DFT results

Compound & Space group & Case & Method & Remark & Net spin on the atom (in its Voronoi cell) [electrons] \\
\hline
monoclinic hafnium dioxide & - & vacancy-barium pair (Va_{O}–Ba_{Hf}), charge -1, spin 1/2, on the O site with 3 Hf at a mean 2.08 Å, about C1 symmetry, nucleus: Hf with 6 O at 1.99 to 2.24 Å, 3.59 Å from the atom with the most spin & PBEsol on HSE06 geometries & - & 0.208 \\
4H-SiC & P63mc & F on C's site next to vanadium (V, which isn't a vacancy) on Si's site, 4H polytype, charge +3, spin 1/2, on the quasi-cubic site of C and the quasi-cubic site of Si, about C1 symmetry, nucleus: C with 3 Si at 1.86 to 1.87 Å and 1 V at 1.96 Å, 1.96 Å from the atom with the most spin & r²SCAN on HSE06 geometries & - & 0.026 \\
diamond cubic Si & Fd-3m & interstitial Cu, charge 0, spin 1/2, about Td symmetry, nucleus: Si with 4 Si at 2.35 to 2.36 Å, 9.73 Å from the atom with the most spin, mean of 12 alike & r²SCAN on HSE06 geometries & probably depends on the cell's size & 0.005 \\